First-principles data

RbGa3 (I-4m2), at 600 K; r2SCAN; a-axis lattice thermal conductivity of a single 100 nm grain 0.69 W/(m·K); lattice thermal conductivity along the b axis within a single 100 nm grain 0.69 W/(m·K); lattice thermal conductivity along the c axis within a single 100 nm grain 0.74 W/(m·K)
ordered In0.5Al0.5BO3 (R-3), 300 K; r2SCAN; a-axis lattice thermal conductivity of a single 100 nm grain 12 W/(m·K); lattice thermal conductivity along the b axis within a single 100 nm grain 12 W/(m·K); lattice thermal conductivity along the c axis within a single 100 nm grain 7.8 W/(m·K)